At the DFT-PBEsol level, the (110) surface of Zr3RuO (space group Cmcm) (12.6 Å film) shows a surface energy of 2.04 J/m².